## Pd$_9$Pt$_2$Zn (P4/mmm, No. 123)
DFT-r2SCAN results
electrons per atom (filled shells, Pd 4d): 9.3
band centre from the Fermi level (filled shells, Pd 4d): -2.65 eV
electrons per atom (filled shells, Pt 5d): 9.0
band centre from the Fermi level (filled shells, Pt 5d): -2.92 eV
electrons per atom (filled shells, Zn 3d): 10
band centre from the Fermi level (filled shells, Zn 3d): -6.94 eV

## Ca2Fe(PO4)2·4H2O (P-1)
DFT-HSE06 results
computed band gap: 4.46 eV

## Co2Ru2Ir5 (P-1)
DFT-r2SCAN results
states at Fermi level with spin-orbit coupling: 1.06 per eV per atom
cohesive energy with spin-orbit coupling: 5.90 eV/atom

## Rb$_6$Au$_2$H$_3$Br (C2/m, No. 12)
r2SCAN+rVV10 results
mean Bader basin volume (Rb): 30.4 Å³
mean Bader basin volume (Au): 40.7 Å³
mean Bader basin volume (H): 22.3 Å³
mean Bader basin volume (Br): 46.8 Å³

## C$_9$H$_{14}$Cl$_6$N$_2$O$_4$ (P2$_1$, No. 4)
r2SCAN+rVV10 results
electrons per atom (filled shells, C 2p): 2.5
band centre from the valence band top (filled shells, C 2p): -5.02 eV
electrons per atom (filled shells, H 1s): 0.6
band centre from the valence band top (filled shells, H 1s): -5.39 eV
electrons per atom (filled shells, O 2p): 4.7
band centre from the valence band top (filled shells, O 2p): -2.46 eV

## MgZrIn$_2$ (I4/mmm, No. 139)
DFT-r2SCAN results
energy of formation: -0.28 eV/atom

## LiFeV(P$_2$O$_7$)$_2$ (P1, No. 1)
r2SCAN+U results
hole mass (at 11° from the normal to the bc plane): 12 m_e
hole mass (at 11° from b): 29 m_e

## RhIrGaAl (F-43m, No. 216)
DFT-r2SCAN results
energy of formation: -0.84 eV/atom

## Sc$_5$AuZn$_4$ (P4/mmm, No. 123)
DFT-r2SCAN results
states at the Fermi level per eV per atom of its element (Sc 3d): 1.08
states at the Fermi level per eV per atom of its element (Au 5d): 0.076
states at the Fermi level per eV per atom of its element (Zn 3d): 0.020

## Ca$_6$IrAg$_5$ (Cmmm, No. 65)
DFT-r2SCAN results
remark: metallic, and in good metals electrons carry most of the heat
bulk over shear modulus: 2.65
longitudinal sound speed: 3.47 km/s
transverse sound speed: 1.74 km/s
mean sound speed: 1.95 km/s
Debye temperature: 202 K
minimum lattice thermal conductivity: 0.47 W/(m K)

## C14H13BrN2O2S (P-1)
r2SCAN+rVV10 shifted to the HSE06 gap results
refractive index at 589 nm (at 40° from b): 1.75
refractive index at 589 nm (at 39° from a): 1.87
refractive index at 589 nm (at 30° from c): 2.08

## LaSc$_2$Ni$_9$ (P6$_3$/mmc, No. 194)
DFT-r2SCAN results
resistivity times mean free path along worst axis: 16.4 ×10⁻¹⁶ Ω m²
spin polarisation of current: 0.0 %

## KSbSeS (C2)
DFT-HSE06 results
computed least direct gap: 2.00 eV
computed band gap with spin-orbit coupling: 1.87 eV
computed least direct gap with spin-orbit coupling: 1.90 eV

## YOBr (P4/nmm, No. 129)
r2SCAN+rVV10 results
shear modulus: 29.8 GPa
Young's modulus: 71.9 GPa
Poisson ratio: 0.21
density: 5.08 g/cm³
hydrostatic bulk modulus: 27.1 GPa
universal anisotropy index: 3.7

## La$_6$BiAs$_2$S$_3$ (C2/m, No. 12)
r2SCAN+rVV10 results
remark: metallic, and in good metals electrons carry most of the heat
bulk over shear modulus: 1.76
longitudinal sound speed: 4.54 km/s
transverse sound speed: 2.58 km/s
mean sound speed: 2.87 km/s
Debye temperature: 280 K
minimum lattice thermal conductivity: 0.58 W/(m K)

## C$_6$H$_{16}$Cu$_2$F$_4$N$_2$O$_6$P$_2$ (P2$_1$/c, No. 14)
r2SCAN+rVV10 shifted to the HSE06 gap results
onset of direct absorption at 1 per μm: 4.99 eV
computed onset above band gap: 0.38 eV
onset of direct absorption at 10 per μm: 5.69 eV
direct absorption at 589 nm: 0.00 per μm
efficiency of an ideal solar cell 0.5 μm thick by direct absorption: 0.0 %